Computed values

HSE06 with r2SCAN's spin-orbit shift predicts that a Bi$_{2}$Te$_{3}$/InSe heterobilayer has a computed band gap E$_{g}$ of the bottom layer of 2.39 eV.
r2SCAN+rVV10 gives a rock-salt NdTe(100)/cubic LaS(100) stack an ideal work of separation of 0.655 J/m2, a shortest interatomic distance across the interface of 3.29 Å and a ΔΦ (film relative to the substrate) of 1.35 eV.
r2SCAN+rVV10 predicts that a CrB-type NiB(010)/wurtz-stannite Cu$_{2}$ZnSiS$_{4}$(010) stack (remark: this method failed a lab check: work of separation) has an ideal work of separation of 1.10 J/m2.
r2SCAN+rVV10 gives a hexagonal Mg(0001)/cubic Ni$_{3}$Ge(111) stack an ideal work of separation of 2.53 J/m2, a shortest interatomic distance across the interface of 2.45 Å and a ΔΦ (film relative to the substrate) of -1.16 eV.